monoclinic As3 Ga5 In1 Sb3 (space group Cm, #8) by r2SCAN -> energy of formation -0.31 eV per atom